First-principles data

HISS predicts that C7Cl5N in No. 7 (remark: doubtful) has a m_e* of 3.19 m_e.
r²SCAN+rVV10 gives orthorhombic germanium monosulfide (+3.6% shear deformation between [100] and [010]) a m_e* of 0.29 m_e.